Simulation summary

According to r2SCAN, an aluminum substitutional on silicon (Al_Si) in X1-gadolinium oxyorthosilicate (on 1 of 4 sublattice sites) has a total spin moment per cell of 55 Bohr magnetons and a largest local magnetic moment (spin contribution) of 6.938 Bohr magnetons. According to HSE06+D3(BJ), a bismuth substitutional on platinum (Bi_Pt) in sudovikovite (platinum diselenide) (on 1 of 9 sublattice sites) (remark: doubtful: it relaxed to a cell whose proportions differ from the given one's by over 8%) has an energy of substitution of 1.92 eV. According to PBEsol, Ti2Mn3Te4 (#8) (remark: doubtful) has an E_form of -0.33 eV per atom. At the r2SCAN level, In2Ga5P6As (#1) shows a unit-cell edge length a of 3.956 Å, a unit-cell parameter b of 8.895 Å and a unit-cell parameter c of 9.722 Å.